Relaxed structures from a DFT study of LiTaO3 (R3c); LiNbO3-type structure, in biaxial tension in (11-20)

They can include metastable forms, forms that only their symmetry keeps from distorting, and reference structures, such as a clean host or a free molecule. Many lattices were held, and may come from another functional.

The crystal (LiTaO3), relaxed in r2SCAN with its biaxial tensile strain held at 0.8% and its other strains free:
{"group": "Cc", "cell": {"a": 8.967, "b": 5.112, "c": 5.516, "beta": 122.81}, "sites": [["Li", "4a", 0.029, 0.2495, 0.8385], ["O", "4a", 0.1675, 0.0543, 0.6947], ["O", "4a", 0.2907, 0.4304, 0.1959], ["O", "4a", 0.4867, 0.1266, 0.6962], ["Ta", "4a", 0.247, 0.2489, 0.4877]]}

The crystal (LiTaO3), relaxed in r2SCAN with its biaxial tensile strain held at 2% and its other strains free:
{"group": "Cc", "cell": {"a": 9.073, "b": 5.078, "c": 5.582, "beta": 122.81}, "sites": [["Li", "4a", 0.0294, 0.2487, 0.8408], ["O", "4a", 0.1682, 0.0529, 0.6918], ["O", "4a", 0.2889, 0.4319, 0.1959], ["O", "4a", 0.4855, 0.1283, 0.696], ["Ta", "4a", 0.2489, 0.2473, 0.4884]]}

The crystal (LiTaO3), relaxed in r2SCAN with its biaxial tensile strain held at 4% and its other strains free:
{"group": "Cc", "cell": {"a": 9.251, "b": 5.026, "c": 5.691, "beta": 122.81}, "sites": [["Li", "4a", 0.0308, 0.2476, 0.8463], ["O", "4a", 0.1694, 0.0499, 0.6869], ["O", "4a", 0.2857, 0.4347, 0.1958], ["O", "4a", 0.483, 0.1303, 0.6943], ["Ta", "4a", 0.252, 0.2447, 0.4896]]}

The crystal (LiTaO3), relaxed in r2SCAN with its biaxial tensile strain held at 6% and its other strains free:
{"group": "Cc", "cell": {"a": 9.429, "b": 4.98, "c": 5.8, "beta": 122.81}, "sites": [["Li", "4a", 0.0293, 0.2521, 0.8585], ["O", "4a", 0.1714, 0.0435, 0.6782], ["O", "4a", 0.2845, 0.44, 0.1968], ["O", "4a", 0.4809, 0.1303, 0.689], ["Ta", "4a", 0.2548, 0.2423, 0.4906]]}

The crystal (LiTaO3), relaxed in r2SCAN with its biaxial tensile strain held at 8% and its other strains free:
{"group": "Cc", "cell": {"a": 9.607, "b": 4.94, "c": 5.91, "beta": 122.81}, "sites": [["Li", "4a", 0.0265, 0.2579, 0.8752], ["O", "4a", 0.1739, 0.0341, 0.6668], ["O", "4a", 0.2847, 0.447, 0.1989], ["O", "4a", 0.4786, 0.1288, 0.6817], ["Ta", "4a", 0.2574, 0.2401, 0.4905]]}

The crystal (LiTaO3), relaxed in r2SCAN with its biaxial tensile strain held at 10% and its other strains free:
{"group": "Cc", "cell": {"a": 9.785, "b": 4.908, "c": 6.019, "beta": 122.81}, "sites": [["Li", "4a", 0.0214, 0.2622, 0.8845], ["O", "4a", 0.1766, 0.0217, 0.6544], ["O", "4a", 0.2866, 0.4576, 0.2064], ["O", "4a", 0.4763, 0.1263, 0.676], ["Ta", "4a", 0.26, 0.2384, 0.4916]]}

The crystal (LiTaO3), relaxed in r2SCAN with its biaxial tensile strain held at 12% and its other strains free:
{"group": "Cc", "cell": {"a": 9.963, "b": 4.849, "c": 6.129, "beta": 122.81}, "sites": [["Li", "4a", 0.016, 0.2623, 0.8874], ["O", "4a", 0.1776, 0.0123, 0.6438], ["O", "4a", 0.291, 0.4666, 0.2165], ["O", "4a", 0.4734, 0.1191, 0.671], ["Ta", "4a", 0.263, 0.237, 0.4943]]}

The crystal (LiTaO3), relaxed in r2SCAN with its biaxial tensile strain held at 14% and its other strains free:
{"group": "Cc", "cell": {"a": 10.141, "b": 4.776, "c": 6.238, "beta": 122.81}, "sites": [["Li", "4a", 0.0102, 0.2593, 0.8879], ["O", "4a", 0.1778, 0.0042, 0.6335], ["O", "4a", 0.2968, 0.4743, 0.2273], ["O", "4a", 0.4701, 0.109, 0.6661], ["Ta", "4a", 0.2661, 0.2357, 0.4982]]}

The crystal (LiTaO3), relaxed in r2SCAN with its biaxial tensile strain held at 18% and its other strains free:
{"group": "Cc", "cell": {"a": 10.497, "b": 4.652, "c": 6.457, "beta": 122.81}, "sites": [["Li", "4a", 0.003, 0.2719, 0.8975], ["O", "4a", 0.1675, 0.0162, 0.0477], ["O", "4a", 0.3038, 0.4898, 0.2754], ["O", "4a", 0.4672, 0.0953, 0.6684], ["Ta", "4a", 0.2795, 0.2615, 0.5239]]}

The crystal (LiTaO3), relaxed in r2SCAN with its biaxial tensile strain held at 17% and its other strains free:
{"group": "Cc", "cell": {"a": 10.408, "b": 4.687, "c": 6.402, "beta": 122.81}, "sites": [["Li", "4a", 0.0046, 0.2543, 0.8916], ["O", "4a", 0.1765, 0.0044, 0.1109], ["O", "4a", 0.3031, 0.4827, 0.2439], ["O", "4a", 0.4659, 0.0999, 0.6612], ["Ta", "4a", 0.2709, 0.2405, 0.5054]]}

The crystal (LiTaO3), relaxed in r2SCAN with its biaxial tensile strain held at 16.5% and its other strains free:
{"group": "Cc", "cell": {"a": 10.363, "b": 4.704, "c": 6.375, "beta": 122.81}, "sites": [["Li", "4a", 0.006, 0.2551, 0.8907], ["O", "4a", 0.1772, 0.0028, 0.1177], ["O", "4a", 0.3017, 0.4812, 0.2393], ["O", "4a", 0.4664, 0.1015, 0.6617], ["Ta", "4a", 0.2697, 0.2382, 0.5036]]}

The crystal (LiTaO3), relaxed in r2SCAN with its biaxial tensile strain held at 16% and its other strains free:
{"group": "Cc", "cell": {"a": 10.319, "b": 4.717, "c": 6.348, "beta": 122.81}, "sites": [["Li", "4a", 0.0062, 0.2553, 0.8896], ["O", "4a", 0.1775, 0.0015, 0.1215], ["O", "4a", 0.3011, 0.4801, 0.2371], ["O", "4a", 0.4672, 0.1026, 0.6623], ["Ta", "4a", 0.269, 0.2373, 0.5025]]}

The crystal (LiTaO3), relaxed in r2SCAN with its biaxial tensile strain held at 15.22% and its other strains free:
{"group": "Cc", "cell": {"a": 10.249, "b": 4.743, "c": 6.305, "beta": 122.81}, "sites": [["Li", "4a", 0.0078, 0.2545, 0.8885], ["O", "4a", 0.1778, 0.001, 0.6272], ["O", "4a", 0.2993, 0.4778, 0.2328], ["O", "4a", 0.4683, 0.1057, 0.6638], ["Ta", "4a", 0.2678, 0.2364, 0.5007]]}

The crystal (LiTaO3), relaxed in PBEsol with its biaxial tensile strain held at 0.8% and its other strains free:
{"group": "Cc", "cell": {"a": 8.978, "b": 5.118, "c": 5.512, "beta": 122.88}, "sites": [["Li", "4a", 0.0287, 0.2496, 0.8373], ["O", "4a", 0.1683, 0.0536, 0.6953], ["O", "4a", 0.2902, 0.431, 0.1967], ["O", "4a", 0.487, 0.1279, 0.697], ["Ta", "4a", 0.2468, 0.2489, 0.4867]]}

The crystal (LiTaO3), relaxed in PBEsol with its biaxial tensile strain held at 2% and its other strains free:
{"group": "Cc", "cell": {"a": 9.085, "b": 5.081, "c": 5.578, "beta": 122.88}, "sites": [["Li", "4a", 0.0292, 0.2486, 0.8397], ["O", "4a", 0.1689, 0.0524, 0.6925], ["O", "4a", 0.2882, 0.4324, 0.1965], ["O", "4a", 0.486, 0.1298, 0.6971], ["Ta", "4a", 0.2487, 0.2472, 0.4872]]}

The crystal (LiTaO3), relaxed in PBEsol with its biaxial tensile strain held at 4% and its other strains free:
{"group": "Cc", "cell": {"a": 9.263, "b": 5.028, "c": 5.687, "beta": 122.88}, "sites": [["Li", "4a", 0.03, 0.2488, 0.8471], ["O", "4a", 0.1702, 0.0493, 0.687], ["O", "4a", 0.2852, 0.4357, 0.1964], ["O", "4a", 0.4838, 0.1323, 0.6943], ["Ta", "4a", 0.2518, 0.2445, 0.4882]]}

The crystal (LiTaO3), relaxed in PBEsol with its biaxial tensile strain held at 6% and its other strains free:
{"group": "Cc", "cell": {"a": 9.441, "b": 4.983, "c": 5.796, "beta": 122.88}, "sites": [["Li", "4a", 0.0296, 0.254, 0.862], ["O", "4a", 0.1727, 0.0426, 0.6783], ["O", "4a", 0.2829, 0.4405, 0.1957], ["O", "4a", 0.4817, 0.1337, 0.6888], ["Ta", "4a", 0.2542, 0.2423, 0.4881]]}

The crystal (LiTaO3), relaxed in PBEsol with its biaxial tensile strain held at 8% and its other strains free:
{"group": "Cc", "cell": {"a": 9.62, "b": 4.957, "c": 5.906, "beta": 122.88}, "sites": [["Li", "4a", 0.0269, 0.2621, 0.8782], ["O", "4a", 0.1757, 0.0308, 0.6654], ["O", "4a", 0.2821, 0.4494, 0.1986], ["O", "4a", 0.4796, 0.1339, 0.6824], ["Ta", "4a", 0.2567, 0.2406, 0.4884]]}

The crystal (LiTaO3), relaxed in PBEsol with its biaxial tensile strain held at 10% and its other strains free:
{"group": "Cc", "cell": {"a": 9.798, "b": 4.931, "c": 6.015, "beta": 122.88}, "sites": [["Li", "4a", 0.0245, 0.2679, 0.8878], ["O", "4a", 0.1782, 0.018, 0.6531], ["O", "4a", 0.2822, 0.4609, 0.2055], ["O", "4a", 0.477, 0.1324, 0.6773], ["Ta", "4a", 0.2591, 0.239, 0.4892]]}

The crystal (LiTaO3), relaxed in PBEsol with its biaxial tensile strain held at 12% and its other strains free:
{"group": "Cc", "cell": {"a": 9.976, "b": 4.877, "c": 6.125, "beta": 122.88}, "sites": [["Li", "4a", 0.0211, 0.2735, 0.8932], ["O", "4a", 0.1792, 0.0089, 0.6426], ["O", "4a", 0.285, 0.469, 0.2127], ["O", "4a", 0.4739, 0.1252, 0.6726], ["Ta", "4a", 0.2619, 0.2373, 0.4919]]}

The crystal (LiTaO3), relaxed in PBEsol with its biaxial tensile strain held at 14% and its other strains free:
{"group": "Cc", "cell": {"a": 10.154, "b": 4.778, "c": 6.234, "beta": 122.88}, "sites": [["Li", "4a", 0.0104, 0.2603, 0.8884], ["O", "4a", 0.1787, 0.0018, 0.6323], ["O", "4a", 0.2951, 0.4758, 0.228], ["O", "4a", 0.471, 0.1134, 0.6677], ["Ta", "4a", 0.2658, 0.2366, 0.4966]]}

The crystal (LiTaO3), relaxed in PBEsol with its biaxial tensile strain held at 13% and its other strains free:
{"group": "Cc", "cell": {"a": 10.065, "b": 4.814, "c": 6.179, "beta": 122.88}, "sites": [["Li", "4a", 0.0128, 0.2605, 0.8878], ["O", "4a", 0.1789, 0.0055, 0.6376], ["O", "4a", 0.2924, 0.4723, 0.223], ["O", "4a", 0.4725, 0.1182, 0.6699], ["Ta", "4a", 0.2644, 0.237, 0.4947]]}

The crystal (LiTaO3), relaxed in PBEsol with its biaxial tensile strain held at 12.5% and its other strains free:
{"group": "Cc", "cell": {"a": 10.02, "b": 4.831, "c": 6.152, "beta": 122.88}, "sites": [["Li", "4a", 0.0142, 0.2611, 0.8875], ["O", "4a", 0.1788, 0.0074, 0.6401], ["O", "4a", 0.2911, 0.4705, 0.2206], ["O", "4a", 0.4733, 0.1202, 0.671], ["Ta", "4a", 0.2637, 0.2371, 0.4938]]}

The crystal (LiTaO3), relaxed in PBEsol with its biaxial tensile strain held at 12.25% and its other strains free:
{"group": "Cc", "cell": {"a": 9.998, "b": 4.84, "c": 6.138, "beta": 122.88}, "sites": [["Li", "4a", 0.0149, 0.2621, 0.8873], ["O", "4a", 0.1787, 0.0082, 0.6414], ["O", "4a", 0.2905, 0.4697, 0.2194], ["O", "4a", 0.4737, 0.1209, 0.6716], ["Ta", "4a", 0.2633, 0.2371, 0.4934]]}

The crystal (LiTaO3), relaxed in PBEsol with its biaxial tensile strain held at 16% and its other strains free:
{"group": "Cc", "cell": {"a": 10.332, "b": 4.708, "c": 6.343, "beta": 122.88}, "sites": [["Li", "4a", 0.0061, 0.2562, 0.8899], ["O", "4a", 0.1784, 0.0038, 0.1215], ["O", "4a", 0.2999, 0.4811, 0.2372], ["O", "4a", 0.4678, 0.1054, 0.6636], ["Ta", "4a", 0.2687, 0.2374, 0.5009]]}

The crystal (LiTaO3), relaxed in PBEsol with its biaxial tensile strain held at 18% and its other strains free:
{"group": "Cc", "cell": {"a": 10.51, "b": 4.639, "c": 6.453, "beta": 122.88}, "sites": [["Li", "4a", 0.0034, 0.261, 0.8938], ["O", "4a", 0.1734, 0.0114, 0.086], ["O", "4a", 0.3038, 0.4871, 0.2581], ["O", "4a", 0.466, 0.0991, 0.6641], ["Ta", "4a", 0.2744, 0.25, 0.5111]]}

The crystal (LiTaO3), relaxed in PBEsol with its biaxial tensile strain held at 17% and its other strains free:
{"group": "Cc", "cell": {"a": 10.421, "b": 4.676, "c": 6.398, "beta": 122.88}, "sites": [["Li", "4a", 0.0046, 0.2564, 0.8911], ["O", "4a", 0.1772, 0.0062, 0.1117], ["O", "4a", 0.3021, 0.4834, 0.2437], ["O", "4a", 0.4664, 0.1012, 0.6626], ["Ta", "4a", 0.2707, 0.2402, 0.504]]}

The crystal (LiTaO3), relaxed in PBEsol with its biaxial tensile strain held at 15.05% and its other strains free:
{"group": "Cc", "cell": {"a": 10.248, "b": 4.742, "c": 6.291, "beta": 122.88}, "sites": [["Li", "4a", 0.0079, 0.2573, 0.8889], ["O", "4a", 0.1788, 0.0008, 0.1278], ["O", "4a", 0.2978, 0.4782, 0.2322], ["O", "4a", 0.4692, 0.109, 0.6653], ["Ta", "4a", 0.2673, 0.2365, 0.4988]]}

The crystal (LiTaO3), relaxed in RPBE with its biaxial tensile strain held at 0.8% and its other strains free:
{"group": "Cc", "cell": {"a": 9.161, "b": 5.224, "c": 5.621, "beta": 122.91}, "sites": [["Li", "4a", 0.0296, 0.2496, 0.8394], ["O", "4a", 0.171, 0.0512, 0.6926], ["O", "4a", 0.2872, 0.4361, 0.195], ["O", "4a", 0.4849, 0.133, 0.6948], ["Ta", "4a", 0.2483, 0.2487, 0.4911]]}

The crystal (LiTaO3), relaxed in RPBE with its biaxial tensile strain held at 2% and its other strains free:
{"group": "Cc", "cell": {"a": 9.27, "b": 5.193, "c": 5.687, "beta": 122.91}, "sites": [["Li", "4a", 0.0309, 0.2491, 0.8443], ["O", "4a", 0.1713, 0.0487, 0.6883], ["O", "4a", 0.2851, 0.438, 0.1946], ["O", "4a", 0.4833, 0.134, 0.6937], ["Ta", "4a", 0.2503, 0.247, 0.4921]]}

The crystal (LiTaO3), relaxed in RPBE with its biaxial tensile strain held at 4% and its other strains free:
{"group": "Cc", "cell": {"a": 9.452, "b": 5.152, "c": 5.799, "beta": 122.91}, "sites": [["Li", "4a", 0.0319, 0.2536, 0.8575], ["O", "4a", 0.1731, 0.0423, 0.6798], ["O", "4a", 0.2821, 0.4428, 0.1939], ["O", "4a", 0.4808, 0.1352, 0.689], ["Ta", "4a", 0.2531, 0.2444, 0.4927]]}

The crystal (LiTaO3), relaxed in RPBE with its biaxial tensile strain held at 6% and its other strains free:
{"group": "Cc", "cell": {"a": 9.634, "b": 5.128, "c": 5.911, "beta": 122.91}, "sites": [["Li", "4a", 0.0301, 0.2642, 0.8759], ["O", "4a", 0.1761, 0.0302, 0.6662], ["O", "4a", 0.2804, 0.4518, 0.1957], ["O", "4a", 0.4788, 0.1352, 0.6826], ["Ta", "4a", 0.2557, 0.2419, 0.4927]]}

The crystal (LiTaO3), relaxed in RPBE with its biaxial tensile strain held at 8% and its other strains free:
{"group": "Cc", "cell": {"a": 9.816, "b": 5.104, "c": 6.022, "beta": 122.91}, "sites": [["Li", "4a", 0.0284, 0.2724, 0.8887], ["O", "4a", 0.1787, 0.0182, 0.6539], ["O", "4a", 0.2794, 0.4621, 0.1999], ["O", "4a", 0.4763, 0.1342, 0.6772], ["Ta", "4a", 0.2581, 0.2397, 0.4933]]}

The crystal (LiTaO3), relaxed in RPBE with its biaxial tensile strain held at 10% and its other strains free:
{"group": "Cc", "cell": {"a": 9.997, "b": 5.157, "c": 6.134, "beta": 122.91}, "sites": [["Li", "4a", 0.0424, 0.3052, 0.914], ["O", "4a", 0.1835, 0.0005, 0.6414], ["O", "4a", 0.2648, 0.4805, 0.1937], ["O", "4a", 0.4731, 0.1438, 0.6724], ["Ta", "4a", 0.2571, 0.2357, 0.4914]]}

The crystal (LiTaO3), relaxed in RPBE with its biaxial tensile strain held at 9% and its other strains free:
{"group": "Cc", "cell": {"a": 9.907, "b": 5.154, "c": 6.078, "beta": 122.91}, "sites": [["Li", "4a", 0.0399, 0.2961, 0.9066], ["O", "4a", 0.1816, 0.0074, 0.6468], ["O", "4a", 0.2682, 0.4733, 0.1937], ["O", "4a", 0.4744, 0.1417, 0.6746], ["Ta", "4a", 0.2567, 0.2372, 0.4913]]}

The crystal (LiTaO3), relaxed in RPBE with its biaxial tensile strain held at 8.5% and its other strains free:
{"group": "Cc", "cell": {"a": 9.861, "b": 5.151, "c": 6.05, "beta": 122.91}, "sites": [["Li", "4a", 0.0387, 0.291, 0.9027], ["O", "4a", 0.1807, 0.0114, 0.6498], ["O", "4a", 0.27, 0.4693, 0.1935], ["O", "4a", 0.4751, 0.1407, 0.6757], ["Ta", "4a", 0.2565, 0.2381, 0.4913]]}

The crystal (LiTaO3), relaxed in RPBE with its biaxial tensile strain held at 8.25% and its other strains free:
{"group": "Cc", "cell": {"a": 9.838, "b": 5.135, "c": 6.036, "beta": 122.91}, "sites": [["Li", "4a", 0.0349, 0.2848, 0.897], ["O", "4a", 0.1798, 0.0139, 0.651], ["O", "4a", 0.2735, 0.4668, 0.1963], ["O", "4a", 0.4757, 0.1382, 0.6766], ["Ta", "4a", 0.257, 0.2389, 0.492]]}

The crystal (LiTaO3), relaxed in RPBE with its biaxial tensile strain held at 12% and its other strains free:
{"group": "Cc", "cell": {"a": 10.179, "b": 5.157, "c": 6.245, "beta": 122.91}, "sites": [["Li", "4a", 0.0456, 0.3173, 0.9251], ["O", "4a", 0.1867, 0.0079, 0.1367], ["O", "4a", 0.2603, 0.4894, 0.1897], ["O", "4a", 0.4704, 0.1462, 0.6688], ["Ta", "4a", 0.2581, 0.232, 0.4928]]}

The crystal (LiTaO3), relaxed in RPBE with its biaxial tensile strain held at 14% and its other strains free:
{"group": "Cc", "cell": {"a": 10.361, "b": 5.183, "c": 6.357, "beta": 122.91}, "sites": [["Li", "4a", 0.0489, 0.331, 0.9352], ["O", "4a", 0.1902, 0.0142, 0.142], ["O", "4a", 0.2559, 0.4968, 0.1752], ["O", "4a", 0.4675, 0.1457, 0.6655], ["Ta", "4a", 0.2585, 0.2217, 0.4952]]}

The crystal (LiTaO3), relaxed in RPBE with its biaxial tensile strain held at 12.92% and its other strains free:
{"group": "Cc", "cell": {"a": 10.263, "b": 5.16, "c": 6.296, "beta": 122.91}, "sites": [["Li", "4a", 0.0469, 0.3224, 0.9294], ["O", "4a", 0.1881, 0.0106, 0.1371], ["O", "4a", 0.2586, 0.4926, 0.1855], ["O", "4a", 0.4691, 0.1464, 0.6673], ["Ta", "4a", 0.2584, 0.2289, 0.4937]]}
